Computed values

initially bare monoclinic HfO2(-111), then modified (O replaced by 2 F: 0.8 per nm²), recoil ejection of HfF from the surface, kick along the outward normal to the group HfF as a whole with ligands that it shared with its neighbours, which has 5 Hf-O, 1 Hf-F and 1 F-Hf bonds to the surface and whose Hf lies 1.23 Å below the highest atom, 1.31 nm² cell at 0 K; r2SCAN molecular dynamics (remark: not checked against measurements; may be off, as the trajectory didn't conserve energy well); estimated final outward KE of escaped HfF$_{2}$O following a recoil of 19.28 eV: 0.63 eV